First-principles data

DFT (LDA) gives substitutional bromine on the sulfur site (site 1 of 2) in Hf3ZrS2Se6 (P3m1) (site fraction 1/8) (remark: doubtful) a M_tot per cell of 0.232 μ_B and a highest spin moment of any atom of 0.039 μ_B.

DFT (r2SCAN) predicts that Bi substituting for Te in RbK2TeH (P4/mmm) (1 in 8) has a M_tot per cell of 1 μ_B.

r2SCAN+D3(BJ) predicts that a neutral vacancy on the yttrium sublattice (site 1 of 2) in Y2Sc3AlN6 (C2) (48-atom supercell) (remark: doubtful: the moment doesn't fit the electron count, so bands are partly filled on this k-mesh) has a M_tot per cell of 1.593 μ_B and a highest spin moment of any atom of 0.491 μ_B.

DFT (LDA) gives Y substituting for Cr in C40 CrSi2 (P6222) (11.1% Y) (remark: doubtful: the moment doesn't fit the electron count, so bands are partly filled on this k-mesh) a M_tot per cell of 0.558 μ_B and a highest spin moment of any atom of 0.121 μ_B.

hybrid DFT (HSE06) gives a neutral vacancy on the cobalt sublattice in Rh3Co (P63/mmc) (24-atom supercell) (remark: doubtful: the run may have ended in a false, metastable or unconverged electronic or spin state) a M_tot per cell of 23.04 μ_B.

vdW-DF2 gives substitutional selenium on the niobium site in m-LaNbO4 (site fraction 1/4) a M_tot per cell of 1.001 μ_B and a highest spin moment of any atom of 0.236 μ_B.

DFT (r2SCAN) gives a neutral vacancy on the iodine sublattice (next to 1 Ga, 3 In and 2 Na) in NaIn2GaI4 (P2/m) (32-atom supercell) a M_tot per cell of 1 μ_B and a highest spin moment of any atom of 0.167 μ_B.

HSE06+D3(BJ) predicts that substitutional bismuth on the vanadium site in MoVSe4 (P-3m1) (site fraction 1/6) has a M_tot per cell of 5.234 μ_B and a highest spin moment of any atom of 1.372 μ_B.

r2SCAN+D3(BJ)-ATM predicts that a neutral vacancy on the zinc sublattice (next to 2 S and 2 Se) in Cd3Zn3S4Se2 (P-4m2) (24-atom supercell) (remark: doubtful: the moment doesn't fit the electron count, so bands are partly filled on this k-mesh) has a M_tot per cell of 1.051 μ_B and a highest spin moment of any atom of 0.289 μ_B.

DFT (PBEsol) predicts that substitutional zirconium on the gadolinium site in zircon GdVO4 (site fraction 1/6) (remark: doubtful) has a M_tot per cell of 34.81 μ_B and a highest spin moment of any atom of 6.863 μ_B.

HLE17 predicts that substitutional molybdenum on the copper site in CuBC4N4 (P-43m) (site fraction 1/4) has a M_tot per cell of 0.982 μ_B and a highest spin moment of any atom of 0.394 μ_B.

DFT (PBEsol) gives In substituting for Mn in BaSrMnO4 (I4mm) (1 in 4) a M_tot per cell of 2.011 μ_B and a highest spin moment of any atom of 2.409 μ_B.

r2SCAN+D3(BJ)-ATM gives substitutional hydrogen on the oxygen site (6-fold site) in CsNaTiO3 (Cmcm) (site fraction 1/18) a M_tot per cell of 1 μ_B and a highest spin moment of any atom of 0.637 μ_B.

r2SCAN+D3(BJ) predicts that substitutional magnesium on the silicon site (site 3 of 3) in 6H-SiC (P63mc) (site fraction 1/24) has a M_tot per cell of 2 μ_B and a highest spin moment of any atom of 0.361 μ_B.

DFT (r2SCAN) gives substitutional lead on the vanadium site in zircon-type YVO4 (site fraction 1/6) (remark: doubtful) a M_tot per cell of 1 μ_B and a highest spin moment of any atom of 0.155 μ_B.

DFT (LDA) predicts that substitutional phosphorus on the germanium site in CaMgGe (P4/nmm) (site fraction 1/8) (remark: doubtful) has a M_tot per cell of 0.294 μ_B and a highest spin moment of any atom of 0.007 μ_B.

DFT (PBEsol) predicts that substitutional silver on the mercury site in ordered Mg0.5Hg0.5O (R-3m) (site fraction 1/13) (remark: doubtful: the moment doesn't fit the electron count, so bands are partly filled on this k-mesh) has a M_tot per cell of 0.828 μ_B and a highest spin moment of any atom of 0.173 μ_B.

vdW-DF gives a neutral vacancy on the cadmium sublattice in CdZn2O3 (Cc) (36-atom supercell) (remark: doubtful: the moment doesn't fit the electron count, so bands are partly filled on this k-mesh) a M_tot per cell of 1.866 μ_B and a highest spin moment of any atom of 0.265 μ_B.

DFT (r2SCAN) predicts that a neutral vacancy on the manganese sublattice in Ca3MnN3 (Cmcm) (56-atom supercell) (remark: doubtful: the moment doesn't fit the electron count, so bands are partly filled on this k-mesh) has a M_tot per cell of 2.612 μ_B and a highest spin moment of any atom of 1.482 μ_B.

DFT (r2SCAN) gives P substituting for O (next to 2 Ca and 4 Sr) in SrCaO2 (P4/mmm) (1 in 16) a M_tot per cell of 1 μ_B.

optB88-vdW gives substitutional selenium on the phosphorus site in a sheet of LiAlP2S6 (site fraction 1/8) a M_tot per cell of 1 μ_B and a highest spin moment of any atom of 0.454 μ_B.

r2SCAN+rVV10 gives substitutional rhenium on the titanium site in TiS2 (I41/amd) (site fraction 1/8) (remark: doubtful: the moment doesn't fit the electron count, so bands are partly filled on this k-mesh) a M_tot per cell of 2.773 μ_B and a highest spin moment of any atom of 1.524 μ_B.

PBEsol+SOC gives substitutional manganese on the niobium site in rhombohedral KNbO3 (R3m) (site fraction 1/7) (remark: doubtful) a M_tot per cell of 4.008 μ_B.

r2SCAN+D3(BJ) predicts that a neutral vacancy on the cadmium sublattice (site 3 of 4) in Mg2Cd4SeTe5 (Pmm2) (24-atom supercell) (remark: doubtful: the moment doesn't fit the electron count, so bands are partly filled on this k-mesh) has a M_tot per cell of 1.216 μ_B and a highest spin moment of any atom of 0.276 μ_B.

DFT (PBEsol) predicts that a neutral vacancy on the zinc sublattice (site 2 of 2) in Mg3Cd3Zn2S8 (P-4) (32-atom supercell) (remark: doubtful: the moment doesn't fit the electron count, so bands are partly filled on this k-mesh) has a M_tot per cell of 1.223 μ_B and a highest spin moment of any atom of 0.230 μ_B.

DD-r2SCANH predicts that substitutional fluorine on the oxygen site (site 2 of 4) in CaTiGe2O7 (C2) (site fraction 1/21) has a M_tot per cell of 1 μ_B and a highest spin moment of any atom of 0.761 μ_B.

DFT (r2SCAN) gives substitutional cobalt on the molybdenum site (site 1 of 2) in beta′-MoO3 (site fraction 1/8) a M_tot per cell of 3 μ_B and a highest spin moment of any atom of 1.310 μ_B.

TASK predicts that substitutional rhenium on the mercury site in cinnabar-type HgSe (P3221) (site fraction 1/12) has a M_tot per cell of 1 μ_B and a highest spin moment of any atom of 1.171 μ_B.

rVV10 gives substitutional tellurium on the iodine site in NpOI (P4/nmm) (site fraction 1/8) a M_tot per cell of 31 μ_B and a highest spin moment of any atom of 3.300 μ_B.

DFT (r2SCAN) predicts that substitutional platinum on the copper site in orthorhombic CuGeO3 (site fraction 1/6) (remark: not the ground state) has a M_tot per cell of 5 μ_B and a highest spin moment of any atom of 0.719 μ_B.

r2SCAN+rVV10 predicts that substitutional bromine on the chlorine site (next to 1 Mn) in Rb2MnCl4 (I4/mmm) (site fraction 1/16) has a M_tot per cell of 0.000 μ_B and a highest spin moment of any atom of 4.532 μ_B.

optPBE-vdW predicts that Cd substituting for In in InGaZnO4 (R3m) (1 in 4) has a M_tot per cell of 0.991 μ_B and a highest spin moment of any atom of 0.124 μ_B.